Simulation summary

Within HSE06, substitutional Na (NaC) in cubic diamond (C) (charge 0, spin 3/2, about Td symmetry, nucleus: C with 4 C at 1.54 to 1.55 Å, 2.54 Å from the atom with the most spin, mean of 12 alike) is found to have a principal ¹³C hyperfine value (smallest in size) of 2.76 MHz, a principal ¹³C hyperfine value (middle in size) of 4.05 MHz, a principal ¹³C hyperfine value (largest in size) of 4.11 MHz and a core-polarization part of the isotropic ¹³C hyperfine coupling of -0.68 MHz. Within HSE06, Si on C's site in 3C-SiC (space group F-43m) (3C polytype, charge +1, spin 1/2, about Cs symmetry, nucleus: C with 4 Si at 1.85 to 1.90 Å, 3.18 Å from the atom with the most spin) is found to have a principal ¹³C hyperfine value (smallest in size) of 2.57 MHz, a principal ¹³C hyperfine value (middle in size) of 2.97 MHz, a principal ¹³C hyperfine value (largest in size) of 22.8 MHz and a core-polarization part of the isotropic ¹³C hyperfine coupling of -7.33 MHz.